| Compound | Space group | Case | Functional | Remark | Result | expt. |
|---|---|---|---|---|---|---|
| GaSe | - | sheet, +1.2% biaxial strain in its plane | HSE06@PBE | - | electron affinity 3.55 eV | - |
| PbGe9 | Imm2 | - | DFT (PBE) | - | density 5.582 g/cm³; mean distance to the nearest neighbour 2.523 Å; lattice constant a 4.154 Å; lattice constant b 20.85 Å; lattice constant c 5.915 Å; mean distance from the Pb site to its 4 nearest neighbours 2.721 Å | - |
| HgZnC2O6 | R-3 | - | MACE-MPA-0 (machine-learned potential) | - | lowest optical phonon at the zone centre (negative if imaginary) 89.73 cm⁻¹ | - |
| W2MoReTe8 | Pm | ε_[100] = +0.8%, uniaxial | PBE+D3(BJ) | - | volume 24.6 Å³/atom | - |
| AgCu2In | P4/mmm | - | DFT-LDA | - | density of states within about 0.2 eV of the Fermi level 0.265 states/eV per atom | - |
| Pb2FeNbO6 | Amm2 | - | rSCAN | doubtful: it includes the strain energy of another functional's geometry | formation energy -1.99 eV/atom | - |
| LaBiFe2O6 | R32 | -2.4% biaxial strain in the (0001) plane, other dimensions held | SevenNet-0 (machine-learned potential) | - | energy relative to the unstrained cell 14.27 meV/atom; mean in-plane stress, positive in tension -8.074 GPa | - |
| rock-salt lead monotelluride | Fm-3m | under biaxial strain of -1.5% in the (110) plane, other dimensions fixed | DFT-LDA | - | theoretical band gap 0.58 eV | unstrained PbTe (Fm-3m): band gap = 0.29 eV (bulk) |
| GeSi2O6 | C2 | +1.5% (010) biaxial strain | r2SCAN meta-GGA | - | volume 13.3 Å³/atom | - |
| rock-salt zirconium(III) nitride | - | ε_[001] = -2.4%, uniaxial | DFT (PBE) | - | density of states within about 0.2 eV of the Fermi level 0.327 states/eV per atom; mean Fermi velocity 10.16 10⁵ m/s; energy relative to the unstrained cell 11.68 meV/atom; uniaxial stress, positive in tension -13.03 GPa | - |
| ZrTi3Ge4Si4 | C2 | - | PET-MAD-S 1.6 (machine-learned potential) | - | bulk modulus 115 GPa | - |
| ScAl2N3 | Cm | - | DFT (PBEsol) | - | density 3.425 g/cm³; mean distance to the nearest neighbour 1.916 Å; lattice constant a 11.26 Å; lattice constant b 3.253 Å; lattice constant c 7.534 Å; β of the conventional cell 98.00 ° | - |
| TaWCN | Cm | ε_[010] = +1.5%, uniaxial | DFT (PBEsol) | - | density of states at the Fermi level 0.096 states/eV per atom; energy relative to the unstrained cell 4.256 meV/atom; uniaxial stress, positive in tension 8.630 GPa | - |
| ZrSiC2 | P3m1 | +2% (0001) biaxial strain | DFT (PBEsol) | - | strain normal to the (0001) plane -1.303 % | - |
| GeSi9 | I-4 | - | r2SCAN meta-GGA | - | lattice constant a 8.633 Å; lattice constant c 5.460 Å; density 2.656 g/cm³; mean distance to the nearest neighbour 2.359 Å | - |
| Cu3TeS3Cl | R3m | - | DFT (PBE) | doubtful | static dielectric constant 13.3 | - |
| NbZrN2 | P4/mmm | lattice fixed to that of HfZrN2 | DFT (PBEsol) | doubtful: the k-mesh, or the interpolation on it, may be too coarse | density of states within about 0.2 eV of the Fermi level 0.470 states/eV per atom; mean Fermi velocity 7.865 10⁵ m/s | - |
| AuCuSn2 | P3m1 | ε_[0001] = +1%, uniaxial | r2SCAN meta-GGA | - | density of states within about 0.4 eV of the Fermi level 0.317 states/eV per atom; uniaxial stress, positive in tension 1.408 GPa | - |
| YGa3N4 | Pm | - | GFN1-xTB (tight binding) | doubtful: it relaxed to a cell whose proportions differ from the given one's by over 8% | volume 12.1 Å³/atom | - |
| LiBaP | P-6m2 | lattice fixed to that of LiBaAs | GW (G0W0@PBE) | - | theoretical smallest direct gap 1.237 eV | - |
| Zr2HfGeO8 | Cm | lattice fixed to that of Zr2TiGeO8 | r2SCAN meta-GGA | - | mean distance to the nearest neighbour 1.905 Å; mean distance from the Hf site to its 6 nearest neighbours 2.059 Å | - |
| HfZr3O8 | P4/mmm | at 5 GPa | DFT (PBEsol) | - | lattice constant a 3.552 Å; lattice constant c 10.05 Å; density 7.596 g/cm³; mean distance to the nearest neighbour 2.173 Å; shortest distance from O to its first shell of neighbours 2.167 Å; longest distance from O to its first shell of neighbours 2.180 Å | - |
| SnPbS2 | P4/mmm | - | r2SCAN meta-GGA | without LO-TO splitting | highest zone-center phonon 126 cm-1 | - |
| SiGe5N8 | Pm | - | DFT (PBEsol) | - | volume 12.3 Å³/atom | - |